Calculated properties

With r²SCAN, we obtain for a Cr dopant on a Ga site (CrGa) in monoclinic indium gallium zinc oxide (InGaZnO4) (P2/m, #10) (ordered cations, ground-state configuration in each charge state) (remark: the supercell may bias an open shell's anisotropy; not checked against measurements) a formation energy sensitivity to equibiaxial tensile strain in the (001) plane for the defect with charge 0, ∂E_form/∂ε of -36 meV/% and a strain coefficient of the formation energy for uniaxial stress along [100], tension positive, charge state q = 0 of 21 meV/%. With DD-r2SCAN, we obtain for an Al dopant on a Si site (AlSi) in quartz (silicon(IV) oxide) (P3221, #154) (ground-state structure at each charge state q) (remark: the supercell may bias an open shell's anisotropy; not checked against measurements) a sensitivity of the defect formation energy to biaxial tensile strain in the (001) plane, charge state +1, electron chemical potential at the VBM of -9 meV/%, a minimum ∂E_form/∂ε over orientations, uniaxial tension along [100] with lateral relaxation, charge state +1, Fermi level at Ev of -12 meV/% and a maximum strain derivative of the defect formation energy over orientations, uniaxial tension along [100], charge state +1, Fermi level at the VBM of 12 meV/%. Calculations on a Na dopant on a Ca site (NaCa) in fluorite calcium difluoride (ground-state structure at each charge state q) with DD-r2SCAN (remark: the supercell may bias an open shell's anisotropy; not checked against measurements) yield a (dE_f/dε_∥)_min over orientations, (001) biaxial strain, tension positive, q = +1, EF = E_VBM of -65 meV/%, a biaxial strain coefficient of the defect formation energy ((001) plane, tensile positive), highest value over all orientations, charge state +1, Fermi energy at the valence-band edge of 7 meV/%, a minimum ∂E_form/∂ε over orientations, uniaxial tension along [110] with lateral relaxation, charge state +1, Fermi level at Ev of -22 meV/% and a maximum strain derivative of the defect formation energy over orientations, uniaxial tension along [110], charge state +1, Fermi level at the VBM of 3 meV/%. With r²SCAN, we obtain for Ti on Hf's site next to a vacancy of O in HfO2 (Pca21) (in its lowest form at each charge) (remark: the supercell may bias an open shell's anisotropy; not checked against measurements) a sensitivity of the defect formation energy to biaxial tensile strain in the (001) plane, charge state +1, electron chemical potential at the VBM of 8 meV/% and a strain derivative of the defect formation energy under uniaxial tension along [100], charge state +1, Fermi level at the VBM of -8 meV/%. Calculations on B on Mg's site next to a vacancy of O in MgO (Fm-3m) (in its lowest form at each charge) with DD-r2SCAN (remark: the supercell may bias an open shell's anisotropy; not checked against measurements) yield a (dE_f/dε_∥)_min over orientations, (001) biaxial strain, tension positive, q = +2, EF = E_VBM of -116 meV/%, a biaxial strain coefficient of the defect formation energy ((001) plane, tensile positive), highest value over all orientations, charge state +2, Fermi energy at the valence-band edge of -66 meV/%, a minimum ∂E_form/∂ε over orientations, uniaxial tension along [110] with lateral relaxation, charge state +2, Fermi level at Ev of -77 meV/% and a maximum strain derivative of the defect formation energy over orientations, uniaxial tension along [110], charge state +2, Fermi level at the VBM of -9 meV/%. Calculations on a vacancy on the Si sublattice (VSi) in zircon (ZrSiO4) (ground-state structure at each charge state q) with HSEsol (remark: a doubtful state; the supercell may bias an open shell's anisotropy; not checked against measurements) yield a sensitivity of the defect formation energy to biaxial tensile strain in the (001) plane, charge state -1, electron chemical potential at the VBM of -105 meV/%, a minimum ∂E_form/∂ε over orientations, uniaxial tension along [100] with lateral relaxation, charge state -1, Fermi level at Ev of -58 meV/% and a maximum strain derivative of the defect formation energy over orientations, uniaxial tension along [100], charge state -1, Fermi level at the VBM of -41 meV/%. Calculations on the O self-interstitial neighboring a Si dopant on a La site (O_i–Si_La) in hexagonal lanthanum sesquioxide (ground-state structure at each charge state q) with HSE06 (remark: the supercell may bias an open shell's anisotropy; not checked against measurements) yield a sensitivity of the defect formation energy to biaxial tensile strain in the (001) plane, charge state +2, electron chemical potential at the VBM of 193 meV/%, a minimum ∂E_form/∂ε over orientations, uniaxial tension along [100] with lateral relaxation, charge state +2, Fermi level at Ev of -29 meV/% and a maximum strain derivative of the defect formation energy over orientations, uniaxial tension along [100], charge state +2, Fermi level at the VBM of 64 meV/%. With r²SCAN, we obtain for a Cd dopant on a Si site (CdSi) in β-trisilicon tetranitride (P63/m, #176) (ground-state structure at each charge state q) (remark: the supercell may bias an open shell's anisotropy; not checked against measurements) a sensitivity of the defect formation energy to biaxial tensile strain in the (001) plane, charge state -1, electron chemical potential at the VBM of -394 meV/%, a minimum ∂E_form/∂ε over orientations, uniaxial tension along [100] with lateral relaxation, charge state -1, Fermi level at Ev of -166 meV/% and a maximum strain derivative of the defect formation energy over orientations, uniaxial tension along [100], charge state -1, Fermi level at the VBM of -36 meV/%.